Relaxed structures from a DFT study of interstitial H near the interface of Al2O3 on Ge(001)

They can include metastable forms and reference structures, such as a clean host or a free molecule. Learned potentials proposed many of the starting structures, and made any amorphous part.

A periodic cell (Al52Ge96H5O90, charge +1), relaxed in r2SCAN:
243
Lattice="11.3521 0 0 0 11.3521 0 0.9681 0.4424 29.8057" pbc="T T T"
O 8.521 8.743 0.076
Ge 5.022 10.575 0.435
Ge 2.045 1.954 0.531
Ge 4.388 4.226 0.504
Ge 7.467 1.427 0.684
Ge 10.585 4.884 0.748
Ge 1.067 6.546 0.826
Ge 7.461 7.447 0.855
Ge 9.873 9.713 0.886
Ge 3.35 0.321 1.898
Ge 5.97 2.932 1.93
Ge 0.288 3.037 1.929
Ge 3.072 5.746 1.968
Ge 5.832 8.808 1.994
Ge 8.847 5.856 2.122
Ge 0.233 8.477 2.086
Ge 8.766 0.074 2.19
Ge 1.751 10.127 3.229
Ge 4.465 7.261 3.344
Ge 10.276 1.558 3.397
Ge 7.333 4.412 3.38
Ge 4.63 1.597 3.511
Ge 1.755 4.309 3.473
Ge 10.186 7.235 3.639
Ge 7.336 10.011 3.552
Ge 0.359 0.141 4.785
Ge 8.796 2.979 4.792
Ge 5.931 5.858 4.79
Ge 3.08 8.689 4.772
Ge 5.978 0.135 4.92
Ge 3.159 2.95 4.914
Ge 0.314 5.75 4.881
Ge 8.77 8.655 4.984
Ge 1.697 7.248 6.247
Ge 1.73 1.525 6.294
Ge 7.413 1.569 6.283
Ge 4.557 4.432 6.263
Ge 10.213 4.364 6.263
Ge 7.341 7.205 6.312
Ge 4.516 10.057 6.252
Ge 10.252 10.112 6.262
Ge 8.838 0.161 7.698
Ge 0.278 2.956 7.678
Ge 5.974 2.997 7.676
Ge 3.129 5.838 7.671
Ge 8.803 5.787 7.681
Ge 0.275 8.651 7.675
Ge 5.933 8.658 7.686
Ge 3.138 11.459 7.7
Ge 4.56 1.551 9.102
Ge 10.238 1.566 9.129
Ge 1.702 4.399 9.087
Ge 7.407 4.378 9.103
Ge 4.533 7.244 9.101
Ge 10.206 7.223 9.111
Ge 1.701 10.056 9.087
Ge 7.384 10.076 9.092
Ge 6.006 0.165 10.538
Ge 3.089 2.939 10.507
Ge 8.804 2.965 10.536
Ge 5.986 5.827 10.462
Ge 11.647 5.814 10.535
Ge 3.098 8.644 10.499
Ge 8.781 8.648 10.527
Ge 11.672 11.492 10.499
Ge 4.559 4.395 11.813
Ge 10.251 4.347 11.945
Ge 4.51 10.081 11.869
Ge 10.226 10.112 11.88
Ge 1.685 1.522 12.001
Ge 7.435 1.562 12.012
Ge 7.348 7.213 11.951
Ge 1.696 7.271 11.967
Ge 3.171 5.777 13.246
Ge 5.932 3.043 13.298
Ge 8.827 5.778 13.316
Ge 5.871 8.671 13.297
Ge 11.621 8.765 13.345
Ge 3.141 11.434 13.387
Ge 8.948 11.51 13.409
Ge 11.552 2.866 13.452
Ge 1.8 4.314 14.633
Ge 7.355 10.088 14.603
Ge 4.653 1.494 14.716
Ge 4.473 7.207 14.741
Ge 10.195 7.301 14.676
Ge 7.453 4.319 14.764
Ge 1.64 10.154 14.908
Ge 10.127 1.62 15.139
Ge 11.766 5.882 15.829
Ge 6.454 0.499 15.971
Ge 6.258 6.052 15.969
Ge 8.568 8.573 16.019
Ge 3.109 2.792 16.089
Ge 2.78 8.361 16.14
Ge 7.948 2.47 16.355
Ge 0.568 0.434 16.555
O 7.461 7.238 16.672
O 1.5 7.06 16.828
H 11.046 5.199 17.007
O 1.773 1.902 17.079
O 6.373 3.129 17.373
O 9.125 9.476 17.383
H 5.945 11.516 17.36
O 3.586 9.131 17.456
O 3.576 3.548 17.641
O 5.777 5.84 17.703
O 8.709 2.325 18.05
O 11.707 11.003 18.082
O 6.499 9.162 18.19
Al 5.248 4.217 18.377
Al 6.624 7.34 18.498
Al 1.847 3.13 18.553
Al 0.998 6.76 18.584
Al 4.801 9.177 18.656
O 1.674 5.081 18.822
Al 7.05 2.41 18.963
O 11.42 3.049 18.977
Al 8.351 9.364 18.978
O 5.769 1.287 19.237
O 1.278 8.325 19.2
O 10.764 6.21 19.353
O 8.14 7.568 19.394
Al 11.695 9.777 19.367
Al 9.874 2.217 19.514
O 5.074 7.669 19.534
O 6.62 3.953 19.724
O 4.368 4.763 19.822
O 10.065 9.161 19.846
O 4.467 10.372 19.922
Al 11.22 4.572 20.031
O 7.709 10.643 20.053
O 2.492 2.998 20.217
Al 6.028 11.286 20.203
O 8.111 1.878 20.336
Al 2.709 4.908 20.323
Al 9.79 7.433 20.318
O 10.264 0.689 20.548
O 9.78 3.731 20.675
O 1.354 10.694 20.687
Al 5.624 4.409 21.118
O 2.964 6.564 21.067
Al 3.089 10.471 21.051
Al 4.53 7.468 21.196
O 1.072 4.957 21.306
Al 8.562 11.664 21.332
Al 11.618 0.434 21.644
Al 8.412 3.114 21.586
O 5.644 6.114 21.698
O 8.79 6.974 21.814
O 11.206 7.39 21.764
Al 2.71 2.378 21.86
Al 1.425 6.603 21.945
O 3.438 0.638 22.004
O 3.483 8.965 21.986
O 6.254 11.499 21.991
O 4.585 3.272 22.061
O 6.225 8.488 22.125
O 0.964 1.884 22.324
O 7.275 4.217 22.324
Al 7.084 6.959 22.253
O 8.806 1.662 22.568
O 8.487 10.327 22.685
Al 4.896 0.61 23.044
Al 10.041 7.116 23.055
Al 6.743 9.892 23.053
O 11.262 10.886 23.155
O 2.576 3.244 23.488
O 1.849 6.687 23.611
Al 3.764 9.137 23.713
Al 4.294 3.437 23.802
O 5.072 10.363 23.832
O 7.37 6.435 23.943
Al 0.895 2.689 24.045
Al 9.755 10.25 23.973
Al 7.128 4.568 24.076
O 10.419 5.797 24.21
O 9.952 8.452 24.199
O 4.831 1.814 24.316
Al 8.865 1.83 24.28
O 10.298 2.889 24.414
O 5.296 4.771 24.507
O 4.615 7.721 24.493
O 7.373 2.764 24.565
H 5.499 8.181 24.59
Al 1.017 10.931 24.574
Al 0.816 5.93 24.711
O 2.548 10.007 24.653
O 6.995 9.012 24.863
O 9.01 11.557 24.993
O 1.316 1.241 25.065
O 0.87 4.242 25.178
Al 9.965 4.402 25.373
Al 7.692 7.394 25.401
Al 4.941 6.23 25.519
O 8.175 4.724 25.644
O 11.197 10.066 25.588
Al 10.716 8.259 25.954
Al 5.179 1.464 26.063
O 12.019 6.987 26.123
O 6.579 11.713 26.188
Al 7.32 3.247 26.323
Al 6.428 9.964 26.33
O 9.063 7.616 26.446
Al 3.229 10.149 26.391
O 3.721 0.576 26.46
O 6.36 6.811 26.485
O 2.756 3.102 26.674
O 3.739 5.863 26.715
Al 8.4 11.674 26.739
Al 2.124 1.443 26.79
O 5.672 2.983 26.8
O 8.519 2.143 26.897
O 2.756 8.488 26.947
O 4.867 9.579 26.944
Al 0.899 3.836 26.959
O 10.444 4.055 27.038
O 1.689 10.964 27.232
Al 2.105 6.839 27.29
O 7.938 9.941 27.32
O 11.928 2.166 27.497
Al 11.262 10.571 27.458
O 9.98 11.739 27.586
Al 3.424 4.349 27.657
O 10.729 8.898 27.667
Al 10.134 2.276 27.775
O 1.746 5.096 27.871
Al 9.002 8.655 27.991
Al 6.414 6.796 28.313
Al 3.871 8.593 28.437
O 6.231 5.162 28.885
O 8.006 7.442 28.919
H 5.548 10.517 28.893
O 2.608 1.359 28.978
O 2.538 7.324 28.978
O 5.248 7.775 29.047
Al 2.129 11.039 29.011
H 10.968 5.061 29.181
O 11.766 10.795 29.313
O 9.59 2.607 29.427
O 3.936 3.776 29.376
O 3.298 9.915 29.434
O 7.318 0.745 29.654

A periodic cell (Al52Ge96H5O90, charge +1), relaxed in r2SCAN:
243
Lattice="11.3521 0 0 0 11.3521 0 0.9681 0.4424 29.8057" pbc="T T T"
O 8.524 8.749 0.081
Ge 5.029 10.578 0.431
Ge 2.053 1.957 0.525
Ge 4.398 4.231 0.489
Ge 7.474 1.431 0.687
Ge 10.592 4.888 0.743
Ge 1.072 6.552 0.817
Ge 7.466 7.451 0.855
Ge 9.878 9.716 0.888
Ge 3.355 0.323 1.893
Ge 5.976 2.939 1.924
Ge 0.295 3.04 1.923
Ge 3.079 5.75 1.955
Ge 5.837 8.812 1.993
Ge 8.852 5.859 2.118
Ge 0.238 8.479 2.085
Ge 8.771 0.077 2.191
Ge 1.756 10.13 3.227
Ge 4.468 7.263 3.339
Ge 10.282 1.563 3.394
Ge 7.338 4.415 3.378
Ge 4.634 1.601 3.505
Ge 1.762 4.314 3.465
Ge 10.19 7.237 3.636
Ge 7.34 10.014 3.552
Ge 0.363 0.144 4.782
Ge 8.8 2.982 4.79
Ge 5.934 5.861 4.787
Ge 3.084 8.69 4.769
Ge 5.981 0.139 4.917
Ge 3.162 2.954 4.909
Ge 0.319 5.752 4.878
Ge 8.773 8.656 4.983
Ge 1.7 7.25 6.246
Ge 4.519 10.059 6.249
Ge 1.734 1.528 6.291
Ge 7.417 1.571 6.281
Ge 4.56 4.434 6.261
Ge 10.218 4.366 6.261
Ge 7.344 7.207 6.31
Ge 10.256 10.114 6.26
Ge 8.841 0.162 7.696
Ge 0.28 2.957 7.676
Ge 5.976 2.998 7.674
Ge 3.132 5.839 7.67
Ge 8.806 5.788 7.68
Ge 0.277 8.652 7.674
Ge 5.935 8.66 7.685
Ge 3.141 11.461 7.698
Ge 4.562 1.552 9.101
Ge 10.24 1.567 9.127
Ge 1.704 4.4 9.086
Ge 7.409 4.379 9.102
Ge 4.535 7.245 9.099
Ge 10.207 7.225 9.11
Ge 1.703 10.057 9.086
Ge 7.386 10.077 9.091
Ge 6.007 0.165 10.537
Ge 3.091 2.939 10.507
Ge 8.805 2.965 10.536
Ge 5.988 5.827 10.462
Ge 11.648 5.814 10.535
Ge 3.099 8.644 10.498
Ge 8.783 8.648 10.527
Ge 11.672 11.492 10.498
Ge 4.561 4.395 11.814
Ge 10.251 4.348 11.946
Ge 4.511 10.081 11.868
Ge 10.227 10.113 11.88
Ge 1.685 1.522 12
Ge 7.436 1.561 12.012
Ge 7.348 7.214 11.951
Ge 1.697 7.271 11.967
Ge 3.173 5.777 13.247
Ge 5.933 3.042 13.299
Ge 8.825 5.778 13.319
Ge 5.871 8.671 13.298
Ge 11.621 8.765 13.344
Ge 3.14 11.433 13.386
Ge 8.946 11.509 13.412
Ge 11.55 2.864 13.452
Ge 1.8 4.312 14.631
Ge 7.353 10.088 14.607
Ge 4.651 1.494 14.716
Ge 4.474 7.208 14.742
Ge 10.193 7.302 14.676
Ge 7.452 4.318 14.768
Ge 1.641 10.151 14.909
Ge 10.124 1.618 15.142
Ge 11.765 5.881 15.825
Ge 6.448 0.498 15.975
Ge 6.256 6.051 15.973
Ge 8.566 8.571 16.023
Ge 3.106 2.791 16.089
Ge 2.78 8.36 16.143
Ge 7.943 2.467 16.36
Ge 0.565 0.429 16.555
O 7.465 7.231 16.679
O 1.501 7.055 16.826
H 11.042 5.197 17
O 1.77 1.897 17.078
O 6.367 3.129 17.379
O 9.122 9.473 17.388
H 5.938 11.518 17.365
O 3.584 9.127 17.463
O 3.57 3.544 17.643
O 5.768 5.843 17.708
O 8.699 2.317 18.056
O 11.705 11 18.084
O 6.498 9.158 18.185
Al 5.239 4.217 18.378
Al 6.622 7.341 18.499
Al 1.838 3.117 18.553
Al 0.992 6.755 18.579
Al 4.803 9.186 18.658
O 1.661 5.07 18.817
Al 7.042 2.411 18.971
O 11.412 3.037 18.975
Al 8.347 9.367 18.984
O 1.27 8.32 19.197
O 5.759 1.293 19.255
O 10.755 6.206 19.342
O 8.129 7.571 19.41
Al 11.693 9.774 19.368
Al 9.864 2.21 19.52
O 5.076 7.681 19.547
O 6.612 3.957 19.73
O 4.354 4.765 19.822
O 10.061 9.16 19.845
O 4.467 10.377 19.926
Al 11.207 4.566 20.019
O 7.699 10.641 20.06
O 2.487 2.988 20.218
Al 6.023 11.294 20.223
O 8.101 1.877 20.344
Al 2.691 4.892 20.32
Al 9.793 7.431 20.319
O 10.258 0.686 20.555
O 9.768 3.731 20.667
O 1.354 10.691 20.69
Al 5.609 4.408 21.118
O 2.933 6.554 21.054
Al 3.089 10.47 21.056
Al 4.485 7.447 21.182
O 1.054 4.942 21.299
Al 8.555 11.663 21.344
Al 11.613 0.429 21.649
Al 8.405 3.121 21.59
O 5.627 6.117 21.692
O 11.193 7.388 21.745
O 8.797 6.955 21.816
Al 2.707 2.371 21.866
Al 1.399 6.588 21.937
O 3.441 0.633 22.015
O 3.496 8.965 21.989
O 6.257 11.488 22.011
O 4.583 3.275 22.066
Al 7.099 6.919 22.239
O 0.961 1.88 22.328
O 7.282 4.243 22.332
O 6.221 8.448 22.251
O 8.8 1.671 22.573
O 8.5 10.331 22.683
Al 4.898 0.603 23.06
Al 10.049 7.112 23.056
Al 6.771 9.886 23.126
O 11.262 10.884 23.161
O 2.573 3.244 23.488
O 1.802 6.684 23.599
Al 3.774 9.147 23.725
Al 4.291 3.439 23.809
H 5.375 7.697 23.787
O 5.076 10.365 23.867
Al 0.892 2.689 24.049
O 7.342 6.447 23.955
Al 9.753 10.248 23.985
Al 7.126 4.569 24.092
O 10.404 5.79 24.216
O 9.97 8.448 24.194
O 4.827 1.817 24.322
Al 8.863 1.833 24.285
O 4.559 7.607 24.337
O 10.295 2.891 24.422
O 5.301 4.769 24.515
O 7.368 2.764 24.572
Al 1.015 10.929 24.578
Al 12.152 5.924 24.717
O 2.549 10.004 24.656
O 7.108 9.103 24.86
O 9.013 11.566 25.001
O 1.316 1.238 25.066
O 0.873 4.239 25.179
Al 9.953 4.401 25.384
Al 7.678 7.459 25.384
Al 4.954 6.246 25.514
O 11.192 10.067 25.591
O 8.168 4.721 25.655
Al 10.713 8.257 25.957
Al 5.175 1.47 26.07
O 12.016 6.982 26.129
O 6.578 11.729 26.197
Al 7.313 3.246 26.333
Al 6.433 9.974 26.312
O 9.055 7.629 26.44
Al 3.236 10.152 26.392
O 3.72 0.576 26.464
O 6.357 6.858 26.476
O 2.763 3.099 26.663
O 3.752 5.867 26.706
Al 8.398 11.679 26.749
Al 2.124 1.443 26.788
O 5.66 2.993 26.808
O 8.517 2.15 26.911
O 2.779 8.473 26.919
O 4.876 9.581 26.935
Al 0.906 3.837 26.96
O 10.449 4.058 27.044
O 1.689 10.959 27.229
Al 2.112 6.833 27.284
O 7.93 9.955 27.34
O 11.933 2.169 27.498
Al 11.26 10.571 27.461
Al 3.447 4.342 27.64
O 9.984 11.745 27.589
O 10.728 8.899 27.67
Al 10.139 2.28 27.779
O 1.765 5.092 27.867
Al 8.997 8.664 27.988
Al 6.419 6.808 28.304
Al 3.881 8.593 28.424
O 6.235 5.168 28.865
O 8.009 7.448 28.919
H 5.556 10.519 28.889
O 2.611 1.361 28.975
O 2.53 7.34 28.967
Al 2.132 11.041 29.008
O 5.248 7.772 29.051
H 10.976 5.066 29.175
O 11.77 10.796 29.314
O 9.603 2.61 29.435
O 3.948 3.774 29.368
O 3.306 9.918 29.414
O 7.322 0.752 29.654

A periodic cell (Al52Ge96H5O90, charge +1), relaxed in r2SCAN:
243
Lattice="11.3521 0 0 0 11.3521 0 0.9681 0.4424 29.8057" pbc="T T T"
O 8.544 8.699 0.079
Ge 2.036 1.953 0.541
Ge 5.011 10.574 0.462
Ge 4.369 4.192 0.568
Ge 7.461 1.419 0.691
Ge 10.57 4.873 0.761
Ge 1.054 6.533 0.836
Ge 7.451 7.434 0.865
Ge 9.879 9.7 0.883
Ge 3.338 0.32 1.917
Ge 0.278 3.029 1.941
Ge 5.962 2.903 1.965
Ge 3.055 5.738 1.989
Ge 5.829 8.802 2.007
Ge 8.831 5.844 2.135
Ge 0.233 8.469 2.093
Ge 8.763 0.06 2.188
Ge 1.744 10.12 3.24
Ge 10.268 1.546 3.402
Ge 7.323 4.4 3.397
Ge 4.458 7.254 3.353
Ge 4.62 1.579 3.539
Ge 1.741 4.302 3.489
Ge 10.175 7.231 3.642
Ge 7.333 10.006 3.56
Ge 0.351 0.135 4.793
Ge 8.789 2.969 4.8
Ge 5.922 5.853 4.8
Ge 3.075 8.683 4.781
Ge 5.974 0.121 4.936
Ge 3.149 2.946 4.927
Ge 0.301 5.746 4.89
Ge 8.763 8.65 4.992
Ge 1.721 1.52 6.303
Ge 7.407 1.564 6.292
Ge 4.548 4.429 6.273
Ge 10.204 4.358 6.269
Ge 1.688 7.244 6.252
Ge 7.334 7.202 6.318
Ge 4.509 10.047 6.263
Ge 10.245 10.108 6.269
Ge 8.833 0.159 7.704
Ge 0.271 2.954 7.683
Ge 5.968 2.994 7.681
Ge 3.121 5.837 7.677
Ge 8.796 5.784 7.685
Ge 0.269 8.648 7.68
Ge 5.927 8.653 7.695
Ge 3.133 11.456 7.705
Ge 4.554 1.55 9.105
Ge 10.232 1.565 9.133
Ge 1.695 4.398 9.09
Ge 7.4 4.378 9.106
Ge 4.525 7.242 9.106
Ge 10.199 7.221 9.112
Ge 1.696 10.054 9.089
Ge 7.377 10.076 9.095
Ge 6.001 0.166 10.54
Ge 3.084 2.939 10.507
Ge 8.799 2.966 10.537
Ge 5.98 5.827 10.464
Ge 11.643 5.816 10.536
Ge 3.092 8.644 10.502
Ge 8.777 8.648 10.525
Ge 11.67 11.492 10.498
Ge 4.552 4.397 11.811
Ge 10.246 4.351 11.943
Ge 7.342 7.218 11.947
Ge 4.505 10.083 11.869
Ge 10.224 10.112 11.874
Ge 1.681 1.524 11.999
Ge 7.431 1.567 12.011
Ge 1.69 7.273 11.969
Ge 3.167 5.779 13.245
Ge 5.928 3.052 13.294
Ge 8.823 5.789 13.309
Ge 5.866 8.674 13.295
Ge 11.616 8.77 13.345
Ge 11.55 2.872 13.447
Ge 3.137 11.44 13.385
Ge 8.948 11.511 13.399
Ge 1.797 4.317 14.632
Ge 7.355 10.095 14.591
Ge 4.651 1.502 14.71
Ge 4.471 7.208 14.738
Ge 10.188 7.307 14.676
Ge 7.448 4.337 14.753
Ge 1.639 10.157 14.905
Ge 10.132 1.616 15.126
Ge 11.759 5.884 15.824
Ge 6.461 0.514 15.951
Ge 6.256 6.063 15.975
Ge 8.562 8.585 16.016
Ge 3.11 2.797 16.085
Ge 2.776 8.363 16.131
Ge 7.966 2.484 16.319
Ge 0.571 0.438 16.553
O 7.449 7.26 16.675
O 1.494 7.065 16.819
H 11.039 5.202 17.002
O 1.775 1.905 17.076
O 6.389 3.182 17.346
H 5.951 11.51 17.331
O 3.582 9.134 17.447
O 9.115 9.495 17.377
O 3.577 3.555 17.637
O 5.766 5.861 17.708
O 8.724 2.357 18.019
O 11.703 11.016 18.084
O 6.488 9.182 18.207
Al 5.244 4.233 18.372
Al 1.852 3.137 18.548
Al 6.614 7.357 18.508
Al 0.998 6.769 18.575
Al 4.784 9.183 18.658
O 1.673 5.089 18.811
Al 7.066 2.45 18.919
O 11.423 3.064 18.962
Al 8.352 9.373 18.973
O 5.779 1.325 19.155
O 1.278 8.333 19.19
O 10.76 6.225 19.341
O 8.14 7.582 19.389
Al 11.701 9.784 19.364
Al 9.882 2.242 19.487
O 5.058 7.68 19.54
O 6.615 3.964 19.722
O 4.362 4.772 19.823
O 10.064 9.176 19.844
O 4.459 10.405 19.902
Al 11.214 4.587 20.013
O 7.709 10.665 20.045
Al 6.021 11.328 20.115
O 2.491 3.002 20.214
O 8.123 1.89 20.293
Al 2.699 4.914 20.317
Al 9.786 7.443 20.321
O 10.288 0.716 20.538
O 9.767 3.752 20.65
O 1.371 10.692 20.687
O 2.936 6.574 21.047
Al 5.613 4.417 21.121
Al 3.106 10.464 21.074
Al 4.502 7.463 21.199
Al 8.602 0.354 21.283
O 1.058 4.955 21.292
Al 8.39 3.134 21.548
Al 11.644 0.441 21.636
O 5.634 6.128 21.704
O 8.78 6.977 21.818
O 11.184 7.399 21.75
Al 2.72 2.392 21.864
Al 1.4 6.603 21.929
O 6.219 11.567 21.901
O 3.435 0.636 22.028
O 3.549 8.973 22.003
O 4.562 3.276 22.063
O 6.283 8.511 22.07
O 0.971 1.896 22.321
O 7.228 4.195 22.301
Al 7.076 6.968 22.275
O 8.775 1.689 22.548
O 8.5 10.369 22.653
Al 6.739 10.013 22.781
Al 4.898 0.615 23.05
Al 10.031 7.132 23.059
O 11.291 10.89 23.145
O 2.576 3.237 23.508
O 1.809 6.672 23.586
Al 4.29 3.435 23.817
Al 3.9 9.076 23.755
O 5.216 10.36 23.799
O 7.374 6.389 23.936
Al 0.902 2.679 24.049
Al 7.081 4.561 24.046
Al 9.783 10.261 23.958
O 10.404 5.809 24.217
O 9.965 8.473 24.2
O 4.874 1.816 24.321
Al 8.873 1.838 24.265
O 10.305 2.886 24.401
O 5.282 4.76 24.517
O 4.604 7.681 24.494
O 7.426 2.829 24.587
O 2.645 10.027 24.638
Al 1.079 10.913 24.556
Al 0.812 5.933 24.711
H 6.08 8.4 24.782
O 9.015 11.558 24.971
O 1.334 1.231 25.064
O 6.957 8.759 25.119
O 0.844 4.243 25.184
Al 9.997 4.399 25.362
Al 4.879 6.281 25.489
Al 7.752 6.975 25.573
O 11.244 10.068 25.574
O 8.175 4.834 25.673
Al 10.728 8.26 25.947
Al 5.219 1.444 26.075
O 12.028 6.989 26.118
O 6.597 11.66 26.208
Al 7.339 3.294 26.349
Al 3.249 10.144 26.401
O 3.744 0.58 26.464
O 9.115 7.538 26.487
Al 6.448 9.912 26.459
O 6.321 6.627 26.578
O 2.754 3.112 26.681
O 3.697 5.868 26.719
Al 8.414 11.67 26.727
Al 2.141 1.445 26.793
O 5.709 2.959 26.812
O 8.527 2.15 26.877
Al 0.892 3.835 26.968
O 10.431 4.045 27.036
O 2.745 8.504 26.976
O 4.864 9.587 27.038
O 1.71 10.972 27.239
Al 2.105 6.844 27.29
O 7.994 9.935 27.353
Al 11.28 10.578 27.441
O 11.934 2.166 27.5
O 9.998 11.748 27.559
Al 3.392 4.368 27.674
O 10.74 8.911 27.651
Al 10.137 2.269 27.772
O 1.716 5.096 27.892
Al 9.028 8.62 28.006
Al 6.377 6.746 28.38
Al 3.852 8.593 28.473
O 7.981 7.437 28.93
H 5.527 10.514 28.924
O 2.612 1.355 28.988
O 6.275 5.129 28.999
O 2.514 7.32 28.99
Al 2.129 11.035 29.023
O 5.212 7.742 29.091
H 10.948 5.048 29.197
O 11.761 10.796 29.31
O 9.575 2.595 29.421
O 3.921 3.78 29.39
O 3.278 9.905 29.487
O 7.307 0.737 29.668
